Computed values

Crystal	Space group	Method	ΔHf [eV atom⁻¹]
monoclinic Bi₃SbSeTe₅	Cm, monoclinic	r2SCAN+rVV10	-0.3